compound; space group; case; functional; remark; result; measured
Ge₃Pd₂Pt₂Si; No. 6; -; DFT (PBEsol); -; electronic density of states near the Fermi level (within about 0.2 eV) 0.264 states/eV per atom; -
CoFe₂Ni; No. 25; -; DFT (PBE); -; V/N 11.4 A^3/atom; -
MgSn3O4; P4mm; -; rVV10; doubtful; direction-averaged hole mass m_h (harmonic mean) 1.017 m_e; -
HfO₅Ti₂; No. 8; biaxially strained by +1.2% in the (001) plane; MACE-MPA-0 (machine-learned potential); -; "elastic strain energy 1.654 meV per atom; average of the two in-plane principal stresses (tension taken as positive) 1.795 GPa"; -
Fe₇Pd; No. 65; -; DFT (r2SCAN); -; "electronic density of states near the Fermi level (within about 0.2 eV) 0.689 states/eV per atom; spin polarization near E_F -62.21 %; largest on-site spin moment 2.925 Bohr magnetons"; -
Ge₂NbNiSi₂; No. 5; -; PET-OMat-S (machine-learned potential); -; V/N 15.0 A^3/atom; -
cubic CdF₃K; -; -; DFT (PBEsol); -; "mass per unit volume 4.085 g/cc; mean NN distance 2.378 Å; lattice constant a 4.392 Å; average nearest-neighbor distance at the 6-coordinate Cd site 2.196 Å"; -
InS₂Se₂Ta; No. 6; biaxially strained by +1% in the (100) plane; PBE+D3(BJ); -; "elastic strain energy 1.247 meV per atom; average of the two in-plane principal stresses (tension taken as positive) 0.901 GPa"; -
Cd₃Mg₃S₈Zn₂; No. 12; external pressure of 4.5 GPa; HSE06@PBE; -; calculated minimum direct band gap 2.012 eV; -
zinc-blende CdTe; -; -; PET-OMat-S (machine-learned potential); -; "Hill-averaged shear modulus G_H 12.74 GPa; Young's modulus (Voigt–Reuss–Hill average) 33.99 GPa; elastic constant C11 44.14 GPa; elastic constant C12 29.20 GPa; elastic constant C44 18.21 GPa; Hill-averaged Poisson ratio 0.334"; shear modulus 14.2 GPa, Young's modulus 37 GPa (zincblende), C11 56.2 GPa (zinc blende, 77 K), C12 37.4 GPa (zinc blende, 298 K), C44 19.9 GPa (cubic, single crystal), Poisson's ratio 0.4
HfO₂SSn; No. 123; external pressure of 2 GPa; DFT (PBEsol); -; m_e* 0.11 m_e; -
AgBiO2; R-3m; +0.5% biaxial strain in the (0001) plane; DFT (PBE); without LO-TO splitting; highest-frequency Γ mode without LO–TO splitting 521 cm^-1; -